DFT results

Y15AlZr16O56 [R-3m] was studied in r2SCAN, where its ρ_calc equals 5.37 g/cm³, its signed distance to the hull of all other phases (positive above) equals 97 meV per atom and its E_coh per atom equals 7.29 eV/atom.
Within r2SCAN, Sc11Ga20WO48 [P1, no. 1] is found to have a ρ_calc of 5.50 g/cm³ and an E_coh per atom of 5.67 eV/atom.
Y2CoSn6 [Cmmm] was studied in r2SCAN, where its bulk modulus B equals 70 GPa.
CuPt2S4 [I41/amd] was studied in HSE06, where its average volume per atom equals 17.7 Å3/atom.
Within r2SCAN+U, Li9V5Si2O16 [P-1, no. 2] is found to have a magnetic moment of 0.00 μ_B/atom.
Selenium at an interstitial site (Se_i) in MgIn2SnAs4 [I-42m, no. 121] was studied in r2SCAN+rVV10, against HSE06's band edges, where its donor energy level below the bottom of the conduction band equals 0.70 eV and its distance of the deepest charge transition level from the closer band edge equals 0.21 eV.
Within r2SCAN, the (201) surface plane of HfSn [P2_13, no. 198] is found to have a surface energy γ of 1.21 J m-2.
Within r2SCAN+rVV10, the (0001) surface plane of Ca2SnBr6 [R-3m, no. 166] is found to have a surface energy γ of 0.09 J m-2.